Calculated properties

| Crystal | System | Method | Remark | Passivation reaction energy (negative if exothermic) exchanging atoms with α-rhombohedral B and Si (Fermi level at mid-gap of Si) [eV] |
|---|---|---|---|---|
| B substituting for the Si atom at a dangling-bond site (three Si back bonds) near the Si$_{2}$N$_{2}$O/Si(001) interface | z = 1.0 Å into Si, with z = 0 at interface 2 | HSE06 | one site in one model; not checked against measurements | 0.93 |